PBEsol run on InAl2P2As in I-4m2 finished: aggregate shear-wave velocity V_S = 3.234 km s⁻¹, Debye temperature from elastic constants = 378.3 K
PBEsol run on GaBP2 in P-4m2, no. 115, (001) biaxial strain, ε = -0.5% finished: aggregate shear-wave velocity V_S = 4.681 km s⁻¹, Debye temperature from elastic constants = 620.3 K
PET-OMAD-S (machine-learned potential) run on ordered CuAl0.5In0.5Te2 in I-4, no. 82 finished: aggregate shear-wave velocity V_S = 1.891 km s⁻¹, Debye temperature from elastic constants = 207.0 K
PET-OMAD-S (machine-learned potential) run on Ca2MgC3N6 in C2/m, no. 12 finished: aggregate shear-wave velocity V_S = 3.078 km s⁻¹, Debye temperature from elastic constants = 439.2 K